Simulation summary

TiO2(B) (C2/m), (100) surface, 11.7 Å film by PBEsol -> E_vac − E_VBM 7.6 eV [measured: TiO2 (phase not stated): ionisation energy 7.3 eV]